Computed values

With HSE06, we obtain for SrMgAg2Ga2 (P-3m1) a formation enthalpy of -0.31 eV/atom.
With r2SCAN, we obtain for Zn2As3Br (C2/c) a formation enthalpy of -0.43 eV/atom.
With PBEsol, we obtain for rhombohedral IrLa2Ca (R-3m, rhombohedral) a formation enthalpy of -0.36 eV/atom.
Calculations on rhombohedral Mg3Cd4Se2Te5 (R3m, rhombohedral) with HSE06 yield a formation enthalpy of -0.85 eV/atom.
Calculations on cubic LiCsSeO4 (F-43m, cubic) with RPA@r2SCAN yield a formation enthalpy of -1.63 eV/atom.
Calculations on orthorhombic Al2PAsO8 (Cmmm, orthorhombic) with LDA (remark: doubtful: it includes the strain energy of another functional's geometry) yield a formation enthalpy of -2.53 eV/atom.
Calculations on orthorhombic Sn8AuAg (C222, orthorhombic) with SevenNet-0 (machine-learned potential) yield a formation enthalpy of -0.05 eV/atom.
With r2SCAN, we obtain for orthorhombic ordered Ta0.2Nb0.8N (Amm2, orthorhombic) a formation enthalpy of -1.34 eV/atom.
With r2SCAN, we obtain for orthorhombic InAsO4 (Cmcm, orthorhombic) a formation enthalpy of -1.60 eV/atom. As measured, InAsO4 (phase not stated) has a formation enthalpy of -233.8 kcal/mol (298 K).
Calculations on monoclinic Sn2Cs2BrCl5 (Cm, monoclinic) with PET-MAD-S 1.6 (machine-learned potential) yield a formation enthalpy of -1.61 eV/atom.
With LDA, we obtain for NaAgZnS2 (P3m1) (remark: doubtful: it includes the strain energy of another functional's geometry) a formation enthalpy of -0.64 eV/atom.
Calculations on orthorhombic AuLa2Si (Amm2, orthorhombic) with N12 yield a formation enthalpy of -0.74 eV/atom.